Calculated properties

| compound | symmetry | case | measured | theory | remark | result |
|---|---|---|---|---|---|---|
| CH6N monocation in an aqueous medium | - | singlet; ligand, in any protonation state: methylamine | - | B3LYP-D4/C-PCM with no outer waters | - | N-H bond distance (most positive H) 1.029 Å; zero-point vibrational energy 206.9 kJ/mol |
| amorphous In-Ga-Zn oxide (In:Ga:Zn = 1:3:2) | - | Ga atom (bonded to 4 O; 2.73 Å from the defect) at interstitial H (charge -1; as a hydroxyl; nearest metals Zn at 2.6 Å, Ga at 2.6 Å, Ga at 2.7 Å, In at 3.3 Å and In at 3.3 Å) | - | DFT (r2SCAN) | such values missed their lab check; a learned potential made the glass; metals trap two of the electrons, and in HSE06 such forms are almost never as stable as charge +1; the sign means little, as η is near 1 | ⁷¹Ga quadrupolar coupling constant C_Q 18.4 MHz; electric-field-gradient (EFG) asymmetry η 0.97 |
| Si4O5N2 in non-crystalline form | - | one CO molecule, most favorable site in one cell, center to nearest glass atom 3.04 Å before insertion, shortest contact after insertion 2.93 Å for C–O | - | r2SCAN on r2SCAN+rVV10 geometries | not checked against measurements; a learned potential made the glass; for the intact gas, which may also react with the glass; a lower site may be missing | incorporation energy relative to the isolated gas species (negative if bound) -0.04 eV |
| the Cu adatom on Al-terminated θ-CuAl2(110) | - | top atoms shifted to the lowest form found in the cut's own cell | - | RPBE | not checked against measurements | E_f,eff (300 °C, stoichiometric bulk reference) 0.29 eV |
| B-O bond-breaking step in the acid hydrolysis of borosilicate glass by aqueous H3O⁺ (cluster model B(OH)2-OSi(OH)3) | - | with 3 extra explicit water molecules and 1 M etchant, via an associative route | - | ωB97M-V/C-PCM//B3LYP-D4 | this method missed its lab check; in ωB97M-V/SMD it lies below a neighboring minimum, so is no barrier from that side; probably too high, as the hydronium must stay beside the bond | relative Gibbs energy of TS2 (hydrogen transfer, 25 °C, separated reactants as zero) 66.7 kJ/mol |
| perovskite CaTiO3 with 1 Y and 1 Ta both substituting for Ti per 8 formula units | - | lowest-energy configuration found, zero stress, space group P1, pseudocubic axes a ≤ b ≤ c, single-domain response at 0 K and constant strain | - | r2SCAN+rVV10 with PBEsol's Born charges and ε∞ | this method missed its lab check; a very soft mode makes the permittivity uncertain along one axis; the cell is polar, so this may be a frozen ferroelectric's response; r2SCAN+rVV10 overestimates undoped CaTiO3's permittivity | smallest principal component of the static permittivity tensor 79.6; second-largest eigenvalue of the total (electronic + ionic) dielectric tensor 106; highest principal value of the static permittivity tensor 253 |
| PhSH adsorbed on bare W(110) | - | coverage 0.88 per nm², intact | - | vdW-DF2 | at best metastable, as a reacted form is lower in r2SCAN+rVV10 | minimum C-W distance between adsorbate C and surface W 2.35 Å |
| HfO2 (amorphous, 6.7 surface OH per nm²) | - | surface Hf atom (bonded to 7 O, and to F of the adsorbate; 4.4 Å below the adsorbate-free surface's top heavy atom; one of 2 alike) beside reacted XeF2 (split into Xe (with no bond to the surface) and 2 × F (on Hf)), adsorbed at a surface density of 0.84 × 10¹⁴ per cm² | - | r2SCAN on r2SCAN+rVV10 geometries | one small patch, and a learned potential made the glass; other products may be lower | atoms-in-molecules (AIM) charge on Hf in the ground state 2.62 e; final-state Bader charge of Hf, including the core-hole charge 2.77 e; initial-state ΔBE(Hf 4f7/2) range across like atoms (max − min) 0.17 eV |
| gaseous WO2(NMe2)2⁻ | - | doublet, anion of: bis(dimethylamido)dioxotungsten | - | ωB97X-D3(BJ) | - | zero point energy (ZPE) 4.591 eV |
| rhombohedral B4C | R-3m | - | formation enthalpy = -17.1 kcal/mol (298 K) | r2SCAN+rVV10//rev-vdW-DF2 | not checked against measurements | ΔH_f -0.05 eV atom⁻¹ |
| SiI3CH2CHCH2(ads) → SiI2CH2CHCH2(ads) + I(ads) on Si-terminated NiSi2(111) | - | - | - | RPBE//rev-vdW-DF2 | the reactant is unbound in this method, so this means little | energy barrier for the surface reaction from the adsorbed initial state 0.72 eV |
| gaseous Ba(dmamp)2 | - | dmamp: 1-dimethylamino-2-methyl-2-propoxo | - | PBE0-D3(BJ) | - | dipole moment 4.67 D; E_HOMO -5.69 eV; computed E_gap (HOMO-LUMO) 4.91 eV; zero-point energy (ZPE) 1041.0 kJ/mol; S°(298 K) 650 J/(mol K); harmonic ν̃ of the most intense IR band 2972 cm-1 |
| TiO2 in the rutile structure with Ga on 2 of the Ti sites and 1 O site left vacant in 8 formula units | - | lowest-energy configuration found, (101) film epitaxially strained to IrO2, space group P1, ideal rutile axes, single domain at 0 K and constant strain | - | DFT (LDA) | the same calculation in r2SCAN+rVV10 missed its lab check; for one orientation of the dopants; undoped rutile TiO2 comes out much too soft | smallest principal component of the static permittivity tensor 49.3; second-largest eigenvalue of the total (electronic + ionic) dielectric tensor 72.7; highest principal value of the static permittivity tensor 120 |
| 3C-SiC | F-43m | Na on Si's site, neutral, 3 unpaired electrons, 1e20 defects/cm³, 300 K, relaxation-time approximation | - | r2SCAN + T-matrix and Boltzmann transport | this method missed its lab check; leaves out scattering by the defect's spin or reorientation; may not be converged in the phonon mesh; the change in the bonds probably reaches beyond the atoms calculated | phonon frequency at 50% cumulative lattice thermal conductivity 2.1 THz; mean free path below which phonons carry 50% of the heat 2400 nm |
| MgF2 (bulk) | P42/mnm | etch reaction MgF2(s) + CH3OH(g) → MgF(OCH3)(g) + HF(g) | - | RPBE//r2SCAN+rVV10 | only r2SCAN+rVV10 has a lab check's verdict | ΔE_rxn per atom removed (overall reaction) 3.75 eV |
| H-passivated Ge(001)-(2×1) | - | reaction PH3(g) + H* → PH2* + H2(g) (exchange with a surface group; the two bonds swap partners) at a surface Ge atom, 2.56 nm² surface cell | - | transition-state theory on HSE06-D3(BJ)//r2SCAN+rVV10 | not checked against measurements | log10 of the reaction rate per free site in s⁻¹ from the gas at 1 Torr and 300 °C -13.1; log10 of the reaction rate per free site in s⁻¹ from the gas at 1 Torr and 400 °C -10.6; log10 of the reaction rate per free site in s⁻¹ from the gas at 1 Torr and 500 °C -8.8; base-10 logarithm of the rate constant (s⁻¹) at 300 °C, with the adsorbed state as the initial state -6.3; base-10 logarithm of the rate constant (s⁻¹) at 400 °C, with the adsorbed state as the initial state -3.5; base-10 logarithm of the rate constant (s⁻¹) at 500 °C, with the adsorbed state as the initial state -1.5 |